According to PBE, the (110) face of Fe-Co-Pd compound Fe2CoPd [P4/mmm] (5.7 Å film) (remark: doubtful: it includes the strain energy of another functional's geometry) has a surface energy of 2.19 J m-2. According to PBE, the (010) surface of HfVO4 [Pc] (4.9 Å film) has a surface energy of 0.67 J m-2. At the PBE level, the L11 NiCu (10-10) surface [R-3m] (5.7 Å film) (remark: doubtful: it includes the strain energy of another functional's geometry) shows a surface energy of 1.92 J m-2. At the SevenNet-l3i5 (machine-learned potential) level, the titanium mononitride (001) surface (18.9 Å film) shows a surface energy of 1.64 J m-2. At the PBE level, the (11-20) face of lithium scandium sulfide (LiScS2) [P-6m2] (4.3 Å film) (remark: doubtful: it includes the strain energy of another functional's geometry) shows a surface energy of 0.33 J m-2. At the PBE+D3(BJ) level, the CsGaS2-mC16 (001) surface (11.1 Å film) (remark: doubtful: it includes the strain energy of another functional's geometry) shows a surface energy of 0.48 J m-2. According to PBE, the (001) surface of CoNiAs2 [Pnnm] (5.4 Å film) has a surface energy of 1.16 J m-2. At the PBE level, the LiYNCl (11-20) surface [R3m] (3.5 Å film) shows a surface energy of 0.72 J m-2. At the r2SCAN level, the (11-20) surface of AlB2-type CaGa2 [P6/mmm] (6.5 Å film) (remark: doubtful: it includes the strain energy of another functional's geometry) shows a surface energy of 1.15 J m-2. At the r2SCAN level, the (110) surface of V2MnFe [P4/mmm] (4.0 Å film) (remark: doubtful) shows a surface energy of 3.29 J m-2. At the MACE-MPA-0 (machine-learned potential) level, the (010) face of copper gallium aluminum oxide (Cu2GaAlO4) [C2/m] (5.9 Å film) shows a surface energy of 0.97 J m-2. At the PBEsol level, the In5PAsSb3 (11-20) surface [R3m] (6.7 Å film) shows a surface energy of 0.48 J m-2. At the MACE-MPA-0 (machine-learned potential) level, the (110) face of Y-Pt-Zn compound YPtZn [I4mm] (5.0 Å film) shows a surface energy of 0.75 J m-2. According to r2SCAN, the (100) face of Pt-Cu-Al compound PtCuAl4 [I422] (6.1 Å film) (remark: doubtful: it includes the strain energy of another functional's geometry) has a surface energy of 1.42 J m-2. At the vdW-DF-C09 level, the rock-salt manganese monoxide (001) surface [Fm-3m] (8.7 Å film) (remark: not the ground state; doubtful: it includes the strain energy of another functional's geometry) shows a surface energy of 1.00 J m-2. According to MACE-MPA-0 (machine-learned potential), the (110) face of Sc-Ag-Al compound ScAg2Al [Fm-3m] (4.6 Å film) has a surface energy of 1.00 J m-2. At the PBEsol level, the (10-10) surface of Ta2NbN3 [P-62c] (4.5 Å film) shows a surface energy of 3.53 J m-2. According to MACE-MPA-0 (machine-learned potential), the Al5As2Sb3 (100) surface [I-4m2] (4.2 Å film) has a surface energy of 0.47 J m-2. At the r2SCAN level, the orthorhombic Ag3Sn (100) surface (9.6 Å film) (remark: doubtful: it includes the strain energy of another functional's geometry) shows a surface energy of 0.63 J m-2. At the PBE level, the B2 cobalt monoaluminide (110) surface [Pm-3m] (18.1 Å film) shows a surface energy of 2.12 J m-2. According to PBE, the (010) face of platinum palladium silicide (PtPdSi2) [P2_1/m] (5.4 Å film) has a surface energy of 1.34 J m-2. At the PBE level, the tetragonal tungsten silicide (110) surface [I4/mmm] (13.7 Å film) shows a surface energy of 2.28 J m-2. At the PBE level, the AuPS4 (100) surface [I-4] (9.8 Å film) shows a surface energy of -0.26 J m-2. According to BLYP, the (001) face of W-Mo compound W2Mo [I4/mmm] (14.2 Å film) (remark: doubtful: it includes the strain energy of another functional's geometry) has a surface energy of 3.36 J m-2. According to r2SCAN, the Ga3PAs2 (010) surface [Imm2] (12.0 Å film) (remark: doubtful: it includes the strain energy of another functional's geometry) has a surface energy of 0.72 J m-2. According to PBEsol, the (100) face of hafnium zirconium nitride (Hf2Zr3N5) [C2/m] (13.9 Å film) has a surface energy of 2.89 J m-2. According to optB86b-vdW, the W2Si3Ge (010) surface [Amm2] (6.9 Å film) (remark: doubtful: it includes the strain energy of another functional's geometry) has a surface energy of 2.40 J m-2. At the r2SCAN+rVV10 level, the (010) surface of marcasite-type FeP2 [Pnnm] (11.3 Å film) (remark: doubtful: it includes the strain energy of another functional's geometry) shows a surface energy of 2.11 J m-2. At the EAM (force field) level, the (100) face of Au-Ag compound Au5Ag [C2/m] (7.2 Å film) shows a surface energy of 1.00 J m-2. According to PBE, the (100) face of indium gallium nitride (In2GaN3) [I-4m2] (6.9 Å film) has a surface energy of 1.32 J m-2. According to PET-OMat-S (machine-learned potential), the B20 nickel monosilicide (001) surface (4.5 Å film) has a surface energy of 0.93 J m-2. At the PBE level, the (10-10) surface of wurtzite InP [P63mc] (14.6 Å film) shows a surface energy of 0.51 J m-2. In experiments on InP (F-43m), the surface energy is 0.86 J/m² (single crystal, (110) face, indentation bend fracture).